Computed values

Compound & System & Functional & Remark & Segregation energy from the same sort of site in bulk NiAl (negative if bound) (most stable site) [eV] \\
\hline
interstitial F atom at the (310) boundary of a Σ5 [001] symmetric tilt bicrystal of CsCl-type NiAl & solute concentration per unit boundary area: 1.29 nm⁻² & GGA-PBEsol & not checked against measurements & -2.17 \\